Formula	Method	Interfacial energy σ [J/m²]
RhSb/AlAs(110) stack	DFT-r2SCAN	0.55